Simulation summary

PBEsol gives YScIn2N4 in P4/mmm a volume of 13 Å³/atom.
PBEsol gives Mn2SiMoC4 in P3m1 a volume of 11 Å³/atom.
r2SCAN-L predicts that NiAgIn₄ in P4/mmm (at p = 3 GPa) has a volume of 21 Å³/atom.
PBEsol gives In₂Bi in P6₃/mmc a volume of 28 Å³/atom.
r2SCAN+D3(BJ) gives TiMo3S4Te4 in P3m1 (-0.5% uniaxial strain along [11-20]) a volume of 22 Å³/atom.
PBEsol predicts that CaSn₂S₃ in I4/mmm has a volume of 23 Å³/atom.
PBEsol predicts that ScTi₂Zn₆ in P6/mmm has a volume of 15 Å³/atom.
r²SCAN gives MgHg2S3 in P3m1 a volume of 25 Å³/atom.